When a two-dimensional structure of HfSeTe (biaxial strain ε$_{∥}$ = +3%) is calculated with DFT (PBEsol), the mean NN distance is 2.741 Å, the thickness between the outermost atoms is 3.228 Å, the shortest Te nearest-neighbour distance is 2.893 Å and the distance from tellurium to the furthest atom in its first coordination sphere is 2.893 Å.
We ran DFT (PBE) on rhombohedral SnMg$_{2}$SiO$_{6}$ (R3) (uniaxial [0001] strain of +3.6%, laterally clamped) and found that its mean NN distance is 1.911 Å, its shortest Sn nearest-neighbour distance is 2.053 Å and its distance from tin to the furthest atom in its first coordination sphere is 2.133 Å.
When ZrSiO4 (I41md) is calculated with DFT (LDA), the mean NN distance is 1.796 Å, the lattice parameter a is 6.344 Å, the unit-cell parameter c is 6.016 Å and the average nearest-neighbor distance at the 6-coordinate Zr site is 2.062 Å.
We ran DFT (PBE) on spinel ZnIn2O4 (Fd-3m) (+2.4% uniaxial strain along [001], other dimensions held) and found that its mean NN distance is 2.119 Å, its shortest Zn nearest-neighbour distance is 2.080 Å and its distance from zinc to the furthest atom in its first coordination sphere is 2.080 Å.
We ran DFT (PBEsol) on rhombohedral GaZnYO$_{4}$ (R3m) (+1.6% biaxial strain parallel to (10$\bar{1}$0), zero out-of-plane strain) and found that its mean NN distance is 2.003 Å, its shortest Zn nearest-neighbour distance is 1.988 Å and its distance from zinc to the furthest atom in its first coordination sphere is 2.062 Å.
When orthorhombic In$_{2}$CuAg$_{5}$ (Pmm2) (under +1.8% shear between [100] and [001]) is calculated with DFT (PBE), the mean NN distance is 2.898 Å, the shortest Ag nearest-neighbour distance is 2.891 Å and the distance from silver to the furthest atom in its first coordination sphere is 3.039 Å.
When rhombohedral NiCO$_{3}$ (R$\bar{3}$c) (+1% biaxial strain parallel to (0001), zero out-of-plane strain) is calculated with DFT (r2SCAN), the mean NN distance is 1.450 Å, the shortest C nearest-neighbour distance is 1.292 Å and the distance from carbon to the furthest atom in its first coordination sphere is 1.292 Å.
We ran DFT (PBE) on cubic Co$_{3}$VN (Pm$\bar{3}$m) (+1.5% biaxial strain parallel to (001), zero out-of-plane strain) and found that its mean NN distance is 2.045 Å, its shortest N nearest-neighbour distance is 1.875 Å and its distance from nitrogen to the furthest atom in its first coordination sphere is 1.903 Å.
When cubic BiFeCaPbO$_{6}$ (F$\bar{4}$3m) (lattice parameters set to PbCaFeNbO$_{6}$ values) is calculated with DFT (PBE), the mean NN distance is 2.082 Å and the average nearest-neighbor distance at the 6-coordinate Bi site is 2.139 Å.
We ran DFT (PBEsol) on the praseodymium iron germanide PrFe2Ge2 (I4/mmm) (+3.38% shear strain between [100] and [001]) and found that its mean NN distance is 2.461 Å, its shortest Fe nearest-neighbour distance is 2.302 Å and its distance from iron to the furthest atom in its first coordination sphere is 2.323 Å.
When trigonal AlGa$_{3}$In$_{2}$Sb$_{6}$ (P3m1) (+1% biaxial strain parallel to (0001), zero out-of-plane strain) is calculated with DFT (r2SCAN), the mean NN distance is 2.707 Å, the shortest Al nearest-neighbour distance is 2.685 Å and the distance from aluminum to the furthest atom in its first coordination sphere is 2.719 Å.
We ran rev-vdW-DF2 on trigonal VWSe$_{2}$Te$_{2}$ (P3m1) (lattice parameters set to WMoSe$_{2}$Te$_{2}$ values) and found that its mean NN distance is 2.586 Å and its average nearest-neighbor distance at the 6-coordinate V site is 2.593 Å.